{"compound": "free-standing (111) slab of polar orthorhombic (Pca21) Hf₀.₅Zr₀.₅O₂ with 6 cation layers", "system": "polar axis c, Hf and Zr in alternating planes, 1×2 cell, with 2 OH⁻ on the positive face and 2 H⁺ on the negative face, doped with 2 La for Hf and 1 O vacancy per 91 Å² cell, dopants in the outermost cation layer at the positive face", "method": "r2SCAN+rVV10", "remark": "not checked against measurements; includes a lasting rearrangement of the host; sensitive to the arrangement of H", "change on doping in the vacuum-level step (polarization's positive face minus polarization's negative face) [eV]": -0.44}
{"compound": "wurtzite AlN", "system": "interstitial platinum (Ptᵢ), uncharged defects at 1E20/cm3, mean over crystal directions", "method": "PBEsol (partly with r2SCAN force constants) + T-matrix and Boltzmann transport", "remark": "the same calculation in r2SCAN missed its lab check", "lattice thermal conductivity at 300 K (with only the defect's force-constant change, as if it had no mass) [W/(m K)]": 129}
{"compound": "4H-SiC", "space_group": "P63mc", "system": "N on C's site next to S on C's site, 4H polytype, charge 0, spin 1/2, on the hexagonal site of C and the quasi-cubic site of C, about Cs symmetry, nucleus: Si with 3 C at 1.84 Å and 1 S at 2.33 Å, with the most spin", "method": "DD-PBE0 on HSE06 geometries", "remark": "probably depends on the cell's size; the isotropic part lacks core polarization", "isotropic ²⁹Si hyperfine coupling a [MHz]": -59.0, "axial ²⁹Si hyperfine coupling b (A∥ = a + 2b) [MHz]": -25.9}
{"compound": "amorphous In-Ga-Zn oxide (In:Ga:Zn = 3:2:1)", "system": "In atom (bonded to 6 O at 2.09 to 2.43 Å), defect-free, quenched sample 5", "method": "r2SCAN with semicore states", "remark": "such values missed their lab check, which had only other elements; a learned potential made the glass", "quadrupole coupling C_Q of ¹¹⁵In [MHz]": 225}
{"compound": "hydroxylated bixbyite Y2O3(111), with 3.1 bridging OH per nm²", "system": "etch step *Y + *OH + HCl(g) + H2O(g) → *Y-Cl + H2O(g) + H2O(g) (HCl turning OH into H2O, with H2O as the proton's relay), simulation cell with a 1.94 nm² cross-section parallel to the surface", "method": "rev-vdW-DF2//r2SCAN+rVV10", "remark": "not checked against measurements; a barrierless path may exist; a lower path may exist; the barrier may be largely the molecule's release from another site", "activation barrier (from the adsorbed state) [eV]": 0.08, "transition-state energy (relative to the separated reactants) [eV]": -0.84, "reverse barrier (from the adsorbed products) [eV]": 1.65, "overall barrier (largest rise from any state to a later one, desorption included) [eV]": 1.50}
{"compound": "tetragonal SrTiO₃", "system": "substitutional technetium impurity at the titanium site (TcTi), charge -1, spin 1, about C2h symmetry, nucleus: Tc with 6 O at 1.98 to 2.02 Å, part of the defect and with the most spin", "method": "HSE", "remark": "some of the distortion may be the host's own", "net spin on the atom (in its Voronoi cell) [electrons]": 1.719, "net s spin on the atom (in its PAW sphere) [electrons]": 0.006, "net p spin on the atom (in its PAW sphere) [electrons]": 0.005, "net d spin on the atom (in its PAW sphere) [electrons]": 1.646, "net f spin on the atom (in its PAW sphere) [electrons]": 0.001}
{"compound": "a-Al₂O₃ between two TiN(001) contacts (5.2 extra O/nm²)", "system": "Ti atom (bonded to 5 N at 1.94 to 2.14 Å and 1 O at 2.17 Å; bonded to the added O; 2.2 Å into the electrode from the electrode's other outer plane) at O on N's site (4.3 Å into the electrode from the electrode's outer plane) in a stack", "method": "LAK ΔSCF on r2SCAN geometries", "remark": "atoms' shifts narrowly missed their lab check; one small model of the interface; the stack has a lower, rebuilt form", "core-level Ti 2p binding-energy shift (relative to the same atom without the defect) [eV]": 0.11}
{"compound": "pristine Ni(111)", "system": "ordered monolayer of the amine C12H27N (R-NH2 → RNH2*, R = dodecyl)", "method": "r2SCAN+rVV10 on rev-vdW-DF2 geometries", "remark": "not checked against measurements; a small difference, which magnifies errors", "reaction energy per added molecule (on going from 3.85 to 4.81 per nm², negative if favourable) [eV]": -1.4, "reaction energy per added molecule (on going from 4.81 to 5.50 per nm², negative if favourable) [eV]": -1.6}